First-principles data

According to HSE06, a F–Al defect pair (F_O–Al_Zr) in ordered Hf0.5Zr0.5O2 [Pc, no. 7] (polar orthorhombic phase, Hf and Zr in alternate (001) planes, charge +1, spin 1/2, on the O site with 2 Hf and 1 Zr at a mean 2.11 Å, about C1 symmetry, nucleus: F with 2 Hf at 2.11 to 2.26 Å and 1 Al at 2.29 Å, part of the defect, 2.92 Å from the atom with the most spin) (remark: a lower, rearranged state exists; in a test radical the isotropic part was over 25% off the all-electron value) has a smallest-magnitude principal value of the ¹⁹F hyperfine tensor of -4.78 MHz, a ¹⁹F hyperfine A-tensor eigenvalue with the second-largest absolute value of -9.93 MHz, a largest-magnitude principal value of the ¹⁹F hyperfine tensor of -10.7 MHz and a core contribution to the ¹⁹F Fermi-contact hyperfine coupling of 0.45 MHz.